DFT results

Formula, Case, Functional, Remark, Quadrupole coupling C_Q of ¹⁷O [MHz], Field-gradient asymmetry η
amorphous oxide of In and Ga in the atomic ratio 1:1, "O atom (bonded to 2 In and 2 Ga; 3.37 Å from the defect) at interstitial H (charge -1; as a hydroxyl; nearest metals Ga at 2.5 Å, In at 2.7 Å, Ga at 2.8 Å, In at 3.1 Å and Ga at 3.3 Å)", DFT (r2SCAN), "such values missed their lab check; a learned potential made the glass; it may ionize in a larger cell; metals trap two of the electrons, and in HSE06 such forms are almost never as stable as charge +1; includes a lasting rearrangement of the glass; the sign means little, as η is near 1", 3.17, 0.96
amorphous In-Ga-Zn oxide (In:Ga:Zn = 5:1:3), "O atom (bonded to 1 In and 3 Zn at 1.91 to 2.35 Å), defect-free, quenched sample 2", DFT (r2SCAN), such values missed their lab check; a learned potential made the glass, -1.60, 0.46